Computed values

formula  system  method  remark  ¹⁷⁷Hf Fermi contact hyperfine interaction [MHz]  ¹⁷⁷Hf dipolar HFC A_dip (A∥ = A_iso + 2A_dip) [MHz]
ferroelectric orthorhombic HfO2  Mg-Sc pair (Mg_Hf–Sc_Hf), charge 0, spin 1/2, about C1 symmetry, nucleus: Hf with 7 O at 2.03 to 2.26 Å, 4.61 Å from the atom with the most spin  DD-PBE0 on HSE06 geometries  a lower, rearranged state exists; the electron may be partly the host's own; the isotropic part lacks core polarization  4.25  1.46